Calculated properties

Formula  Space group  Case  Theory  Remark  Result  experiment
C5H12Cl2N2Pd  P2_12_12_1, #19  under 4.5 GPa pressure  B3LYP  -  computed smallest direct gap 4.055 eV  -
Sn3WN6  Cmc21  -  hybrid DFT (HSE06)  -  computed smallest direct gap 1.649 eV  -
RaAs2O6  P-31m, #162  +2.4% [1-100] uniaxial strain, lateral dimensions fixed  B1WC  -  computed smallest direct gap 4.964 eV  -
YbI2 (ytterbium(II) iodide)  Pnma, #62  -  DD-r2SCANH  4f levels left out  computed smallest direct gap 5.069 eV  -
YLaAg2S4  I-4m2, #119  -  revTPSS  -  computed smallest direct gap 2.057 eV  -
BaSeP2O8  C2/m, #12  -4.5% biaxial strain in (001), no Poisson relaxation  hybrid DFT (HSE06)  -  computed smallest direct gap 4.334 eV; strain energy per atom 38.66 meV atom⁻¹; ⟨σ_∥⟩ (tension positive) -10.13 GPa  -
Au2K3Br5  I4/mmm, #139  -  DFT (r2SCAN)  -  computed smallest direct gap 1.476 eV  -
21R-SiC  R3m  +2.25% shear strain between [1-100] and [0001]  hybrid DFT (HSE06)  -  computed smallest direct gap 3.925 eV  unstrained SiC (3C, F-43m): smallest direct gap 5.8 eV (X5v-X1c critical point transition, assigned with band calculation, reflectivity)
InCuSi2O6  R3, #146  (0001)-plane biaxial strain: +0.5%  M06-SX  -  computed smallest direct gap 3.170 eV  -
BeAs2  C2/c  +1.6% biaxial strain in the (001) plane  TPSSh  -  computed smallest direct gap 0.932 eV  -
HfAg3NaTe4  P-43m, #215  -  hybrid DFT (HSE06)  -  computed smallest direct gap 2.995 eV; hole eff. mass (directional harmonic avg.) 0.514 mₑ  -
zircon-type bismuth vanadate  -  -  PBE0  -  computed smallest direct gap 4.460 eV  -